O at an interstitial site in a-InGaZnO₄, at a site where it rests at charge 0 as a peroxide ion, with O bonded to In at 2.12 Å, In at 2.16 Å, and O bonded to In at 2.11 Å by HSE06 (relaxed in HSE06) (remark: a learned potential made the glass; not checked against measurements, and a related check on crystals missed; one site in one model) -> effective correlation energy U -0.26 eV